At the r²SCAN level, P_i migration in iridium monosilicide (IrSi) [Pnma, No. 62] (highest transition state on the 3D diffusion pathway, P neighbors Si ×4 and Ir ×6, host Si moved off-lattice, with P dislodging one Si and taking its place in the equilibrium geometry) shows a Bader charge of P of -0.23 e and a Bader volume of P of 11.2 Å³.
At the r²SCAN level, a complex of Si-site B and Si-site P in hafnon (hafnium silicate) (charge 0, atom: P with 4 O at 1.54 Å, part of the defect) shows a Bader charge of P (ground state) of 3.75 e.
At the r²SCAN level, molybdenum phosphide (MoP) [P-6m2, No. 187] (structure type: WC) shows a Bader charge of P (on the site beside 6 Mo) of -0.78 e and a Bader charge of Mo (on the site beside 6 P) of 0.78 e.
According to r²SCAN, P in an interstitial position in Ru2Al3 [I4/mmm, No. 139] (P at its preferred site, with 2 Al and 4 Ru in its coordination shell) has a Bader charge of P of -1.04 e and a Bader volume of P of 14.6 Å³.
According to r²SCAN, Ga-site Ag in gallium phosphide (GaP) (net charge -2 e) has a Bader charge of P (mean over 4 atoms 2.4 Å from the defect's centre) of -0.72 e and a Bader charge of Ga (mean over 11 atoms 3.8 Å from the defect's centre) of 0.79 e.
At the r²SCAN level, In-site Be in indium phosphide (InP) (charge -1, atom: P with 1 Be at 2.24 Å and 3 In at 2.56 Å, 2.2 Å from the defect) shows a Bader charge of P (ground state) of -1.03 e and a change in the Bader charge of P (from the perfect crystal) of -0.21 e.
At the r²SCAN level, amorphous TaB2 with one added P atom (seeded in the largest open-volume sites and relaxed, site-averaged) (remark: a learned potential made the glass) shows a Bader charge of P (at rest) of -0.92 e, a Bader volume of P (at rest) of 14.6 Å³, a magnetic moment of P (at rest) of 0 μB and a distance from P to its nearest atom (at rest) of 1.93 Å.